First-principles data

| Formula | Symmetry | System | Functional | Remark | M_tot(with vacancy) − M_tot(pristine) [μB] |
|---|---|---|---|---|---|
| Ba2Zr3S8 | C2/m | neutral S vacancy | r2SCAN | - | 1.85 |
| Nd11Ir4Tl9 | #65 | neutral vacancy on the Nd sublattice | r2SCAN | 4f moments left out | 0.00 |
| ZrTi3O8 | #65 | neutral vacancy on the O sublattice | r2SCAN+U | - | 2 |
| Sc4TiN4 | I4/m | neutral N vacancy | r2SCAN | - | 0.81 |